First-principles data

When the reaction Ru(CH2CHCHCH2)(PhEt)* → Ru(CH2CHCHCH2)* + PhEt* on Ru(0001) (PhEt: ethylbenzene) is calculated with RPBE//rev-vdW-DF2 (remark: this method puts whole depositions too far uphill), the ΔE of reaction with adsorbates at infinite separation is -1.09 eV.

When the reaction [C4H10N]* + MoCl5 → Cl* + [C4H10N]MoCl4* at a full inhibitor layer of butylamine (bound by BuNH2 → C4H10N* + ½ H2; 5.9 per nm²), less one molecule per cell, on clean Mo(110) surface (slab cell with a surface area of 1.54 nm²) is calculated with optB88-vdW//r2SCAN+rVV10 (remark: not checked against measurements), the energy of the separated products relative to the separated reactants is -0.49 eV.